Bi2 Se4 Si1 [R-3m, No. 166] was studied in rev-vdW-DF2, where its net spin moment equals 0.00 μB/atom. Gd1 Ge1 Zn1 [P6_3/mmc, No. 194] was studied in r²SCAN, where its net spin moment equals 0.00 μB/atom. Within r²SCAN, Ca3 Ga1 Zn2 [C2/c, No. 15] is found to have a net spin moment of 0.00 μB/atom. Within r²SCAN, Cu2 Ge2 Li5 [P-3m1, No. 164] is found to have a net spin moment of 0.00 μB/atom. Within r²SCAN, sodium zirconium oxide [C2/c, No. 15] is found to have a net spin moment of 0.00 μB/atom. I2 Pb1 Tb2 [P-3m1, No. 164] was studied in r2SCAN+rVV10 (remark: 4f moments left out), where its net spin moment equals 0.00 μB/atom. Within r2SCAN+rVV10, Al1 I4 Tl1 [P2_1/c, No. 14] is found to have a net spin moment of 0.00 μB/atom. Ag1 Gd2 Rb1 S4 [Cmcm, No. 63] was studied in r2SCAN+rVV10, where its net spin moment equals 0.00 μB/atom. Cd1 F4 In2 [I4/mmm, No. 139] was studied in r2SCAN+rVV10, where its net spin moment equals 0.00 μB/atom. Ba1 Bi3 Ca1 [Pnna, No. 52] was studied in r2SCAN+rVV10, where its net spin moment equals 0.00 μB/atom. Within r²SCAN, Mo24 W7 Zn1 [Fm-3m, No. 225] is found to have a net spin moment of 0.00 μB/atom. ottemannite ditin trisulfide [Pnma, No. 62] was studied in r2SCAN+rVV10, where its net spin moment equals 0.00 μB/atom.